Simulation summary

Crystal & Case & Functional & Remark & Result \\
\hline
Pca2_1 HfO$_{2}$:(Gd,Sc) with 6.25% Gd and 6.25% Sc on the cation sublattice and 3.12% charge-compensating V_O on the O sublattice & cell and ions relaxed to zero stress, single Hf$_{28}$Gd$_{2}$Sc$_{2}$O$_{62}$ SQS cell, single-domain state, 1 along the long axis, 3 along P measured from the fluorite phase & HSE06 & not checked against measurements & elastic stiffness constant C$_{11}$ 351 GPa; elastic stiffness constant C$_{22}$ 385 GPa; elastic stiffness constant C$_{33}$ 394 GPa; elastic stiffness constant C$_{23}$ 128 GPa; elastic stiffness constant C$_{13}$ 108 GPa; elastic stiffness constant C$_{12}$ 136 GPa \\
zinc-doped ZrO$_{2}$ in the polar Pca2_1 phase, Zn on 6.25% of cation sites with compensating V_O on 3.12% of O sites & cell and ions relaxed to zero stress, single Zr$_{30}$Zn$_{2}$O$_{62}$ SQS cell, single-domain state, 1 along the long axis, 3 along P measured from the fluorite phase & LDA & not checked against measurements & elastic stiffness constant C$_{11}$ 336 GPa; elastic stiffness constant C$_{22}$ 374 GPa; elastic stiffness constant C$_{33}$ 373 GPa; elastic stiffness constant C$_{23}$ 135 GPa; elastic stiffness constant C$_{13}$ 114 GPa; elastic stiffness constant C$_{12}$ 147 GPa \\
La-doped wurtzite AlN with La on 8.33% of cation sites & film orientation (0001), 0% biaxial strain, single quasi-random Al$_{44}$La$_{4}$N$_{48}$ supercell, mono-domain & r2SCAN+rVV10 & not checked against measurements & elastic stiffness constant C$_{11}$ 337 GPa; elastic stiffness constant C$_{12}$ 137 GPa; elastic stiffness constant C$_{13}$ 109 GPa; elastic stiffness constant C$_{33}$ 337 GPa; elastic stiffness constant C$_{44}$ 98 GPa \\
Mg/Si co-substituted wurtzite AlN with cation-site fractions of 16.7% Mg and 16.7% Si & film orientation (0001), +1% biaxial strain, single quasi-random Al$_{32}$Mg$_{8}$Si$_{8}$N$_{48}$ supercell, mono-domain & LDA & not checked against measurements & elastic stiffness constant C$_{11}$ 348 GPa; elastic stiffness constant C$_{12}$ 123 GPa; elastic stiffness constant C$_{13}$ 109 GPa; elastic stiffness constant C$_{33}$ 308 GPa; elastic stiffness constant C$_{44}$ 111 GPa \\